First-principles data

When the etch step (*N)Si(OH)3 + H2O(g) + H2O(g) → *NH + H2O(g) + Si(OH)4(g) (H2O breaking the last Si-N back bond, with a second H2O as the proton's relay; once the site has reacted with 2 H2O; the site also has a dative bond to *NH2) on β-Si3N4(10-10) with surface group densities of 4.5 nm⁻² for NH2 and 4.5 nm⁻² for NH (computational cell spanning 1.32 nm² in the surface plane) is calculated with r2SCAN+rVV10, the r(N–H) (newly formed bond, product) is 1.01 angstrom.